Simulation summary

We ran ωB97M-V//ωB97X-D3(BJ) on the gas-phase protolysis SnClI3 + HI → SnI4 + HCl (remark: this method missed its lab check on activation energies) and found that its enthalpy of the singlet transition state relative to the separated reactants at 298 K is 86.6 kJ/mol.

We ran r²SCAN-D4//ωB97X-D3(BJ) on the gas-phase ligand exchange between Sb(N(CH3)2)3 and BH3 yielding SbH(N(CH3)2)2 and BH2N(CH3)2 (remark: not checked against measurements) and found that its enthalpy of the singlet transition state relative to the separated reactants at 298 K is -115.9 kJ/mol.